Simulation summary

ordered HgS0.5Se0.5 [#156] | PET-OMat-S (machine-learned potential) | θD from elastic constants: 154.0 K